DFT results

ωB97X-D3(BJ) gives the gas-phase TS for protolytic formation of In(CH₃O)₂(CH₃) from In(CH₃O)(CH₃)₂ and CH₃OH with release of CH₄ (singlet PES) a length of the breaking In–C bond of 2.40 Å, an In-C Mayer bond order (breaking bond) of 0.54, a length of the breaking H–O bond of 1.24 Å, a H-O Mayer bond order (breaking bond) of 0.42, an interatomic distance R(In-O) of the incipient bond of 2.17 Å and an In–O Mayer bond order (forming bond) of 0.45.